Computed values

WC predicts that monoclinic Ni$_3$In$_4$ [C2/m, no. 12] has a D(E) averaged from about 0.2 eV below to about 0.2 eV above E$_F$ of 0.554 states/eV per atom.
HSE06 predicts that a neutral niobium-on-aluminum antisite defect in monoclinic aluminum niobate (AlNbO$_4$) [C2/c, no. 15] (supercell of 24 atoms) has a theoretical max. energy gap near E$_F$ of 2.369 eV, a theoretical E$_{LUMO}$ − E$_{HOMO}$ of 0.045 eV and a total magnetic moment per cell of 2 Bohr magnetons.
r2SCAN predicts that a neutral zinc-on-carbon antisite defect in hexagonal Nb$_4$ZnAlC$_2$ [P-6m2, no. 187] (supercell of 32 atoms) has a D(E) averaged from about 0.4 eV below to about 0.4 eV above E$_F$ of 0.431 states/eV per atom.
SOGGA predicts that B2 VRu(110) [Pm-3m, no. 221] (4.2 Å slab) has a theoretical VBM–CBM gap of 0.00 eV. Measurements on bulk VRu (CsCl type, Pm-3m) find a band gap of 0 eV (a metal, no gap).
PBEsol gives the (001) surface of Co8Ga [I4/mmm] (7.0 Å film) a surface energy per unit area of 2.77 J m-2.
HSE06 predicts that a chlorine atom occupying a sulfur lattice site (next to 1 Cu and 2 Pt) in orthorhombic CuPtBiS$_3$ [P2$_1$2$_1$2$_1$, no. 19] (substitution level 1/24) has a theoretical max. energy gap near E$_F$ of 1.187 eV and a theoretical E$_{LUMO}$ − E$_{HOMO}$ of 0.000 eV.
PBEsol predicts that a neutral phosphorus monovacancy (site 1 of 4) in orthorhombic Ga$_4$Al$_3$P$_4$As$_3$ [Imm2, no. 44] (relative to the pure elements, supercell of 28 atoms) has an E$_f$ of 3.89 eV.
r2SCAN predicts that monoclinic MnAu$_8$Cu$_2$(001) [C2/m, no. 12] (12.1 Å slab) has a D(E) averaged from about 0.2 eV below to about 0.2 eV above E$_F$ of 0.298 states/eV per atom and a DOS spin polarization near E$_F$ of -6.63 %.
DD-RSH-CAM gives orthorhombic K$_3$InP$_2$ [Ibam, no. 72] a theoretical max. energy gap near E$_F$ of 1.790 eV and a theoretical E$_{LUMO}$ − E$_{HOMO}$ of 1.790 eV.
rev-vdW-DF2 gives triclinic TiSn$_2$S$_2$SeTe$_3$ [P1, no. 1] a formation enthalpy of -0.48 eV atom⁻¹.
vdW-DF-C09 predicts that a vanadium atom occupying a scandium lattice site in wolframite-type scandium tantalate (substitution level 1/4) (remark: doubtful) has a theoretical max. energy gap near E$_F$ of 2.228 eV.
r2SCAN gives Co2NiAl5 [R-3m] a D(E) averaged from about 0.4 eV below to about 0.4 eV above E$_F$ of 0.624 states/eV per atom, a DOS spin polarization near E$_F$ of -47.33 % and a maximum atom-resolved spin moment of 1.779 Bohr magnetons.
r²SCAN+rVV10+SOC gives orthorhombic PdPtSi$_2$ [Pmn2$_1$, no. 31] an atomic volume of 14.8 Å^3/atom.
rev-vdW-DF2 gives CaPdBN [P4/nmm] a theoretical E$_{LUMO}$ − E$_{HOMO}$ of 0.000 eV.
HISS predicts that trigonal LiBaInCl$_6$(11-20) [P312, no. 149] (6.6 Å slab) has an ionization potential (IP) of 8.85 eV.
r2SCAN predicts that monoclinic Ti$_6$CN$_3$ [P2$_1$/m, no. 11] has a minimum nearest-neighbour distance of 2.020 Å.
r2SCAN predicts that ordered Rb0.25K0.75CO [Amm2, #38] (remark: doubtful: the cell and its end members may not have kept one structure) has an energy relative to the composition-weighted average of KCO and RbCO in their I4/mmm forms of 6.189 meV/atom.
PBEsol+DMFT gives monoclinic Mn$_2$Pd$_6$Ag [C2/m, no. 12] (remark: not the ground state) a highest long-lived on-site d-electron moment in the paramagnetic (PM) phase of 4.138 Bohr magnetons and a max. instantaneous d moment of 4.210 Bohr magnetons.
MGGAC gives a potassium atom occupying a cesium lattice site in trigonal Cs$_2$TcF$_6$ [P-3m1, no. 164] (x_K = 16.7%) a D(E) averaged from about 0.4 eV below to about 0.4 eV above E$_F$ of 0.933 states/eV per atom.
HISS predicts that orthorhombic silicon monosulfide (SiS) [Cmc2$_1$, no. 36] has a theoretical VBM–CBM gap of 1.05 eV.
LDA gives a sheet of trigonal H$_2$CoO$_2$ [P-3m1, no. 164] (4-layer slab) a D(E) averaged from about 0.2 eV below to about 0.2 eV above E$_F$ of 0.879 states/eV per atom, a DOS spin polarization near E$_F$ of -99.99 % and a maximum atom-resolved spin moment of 2.525 Bohr magnetons.
r²SCAN+D3(BJ) predicts that monoclinic Pt$_8$Te$_3$Se$_5$ [Cm, no. 8] has a theoretical VBM–CBM gap of 0.00 eV.
PBEsol+D3(BJ) gives a (10-10) film of NaSrBi (~7 Å thick, indexed on the ordered crystal's axes, outermost Sr replaced by Ca) an ionization potential (IP) of 3.52 eV.
optB88-vdW gives an indium atom occupying a tin lattice site (site 2 of 2) in monoclinic AgSn$_2$As$_3$ [Cc, no. 9] (substitution level 1/12) (remark: doubtful: it includes the strain energy of another functional's geometry) a ΔE$_{sub}$ of -0.12 eV.
PBEsol gives triclinic CdGe$_2$O$_5$ [P-1, no. 2] an atomic volume of 11.3 Å^3/atom.
SevenNet-l3i5 (machine-learned potential) predicts that MgZr2 [C2/m] has an atomic volume of 23.6 Å^3/atom.
r2SCAN gives MgAlGaGeN4 [Ima2] a crystallographic density D$_x$ of 4.549 g/cm3, an average nearest-neighbour interatomic distance of 1.872 Å, a unit-cell parameter a of 6.330 Å, a lattice constant b of 6.396 Å, a length of lattice vector c of 9.004 Å and a mean separation ⟨d⟩ between gallium and its 4 closest neighbors of 1.970 Å.
r²SCAN+D3(BJ) predicts that a vanadium atom occupying a hafnium lattice site in monoclinic hafnium trisulfide (HfS$_3$) [P2$_1$/m, no. 11] (substitution level 1/8) has a ΔE$_{sub}$ of 2.67 eV.
r2SCAN gives a copper atom occupying a niobium lattice site in anti-NiAs-type niobium nitride (substitution level 1/18) a D(E) averaged from about 0.4 eV below to about 0.4 eV above E$_F$ of 0.239 states/eV per atom.
PBEsol+DMFT gives tetragonal TiTe$_4$ [P4/mcc, no. 124] a highest long-lived on-site d-electron moment in the paramagnetic (PM) phase of 0.075 Bohr magnetons, a max. instantaneous d moment of 1.614 Bohr magnetons and a m*/m$_{band}$ of 1.050.
PBEsol predicts that a neutral zinc monovacancy (site 2 of 3) in monoclinic Mg$_3$Cd$_2$Zn$_3$O$_8$ [Cm, no. 8] (relative to the pure elements, supercell of 32 atoms) has an E$_f$ of 5.47 eV.
MS1 gives a (0001) film of Hf2Se (about 12 Å thick) a work function of 4.11 eV.